{"compound": "Rb7KH2Cl2Br4", "space_group": "Cm", "method": "r2SCAN meta-GGA", "formation energy [eV/atom]": -1.6}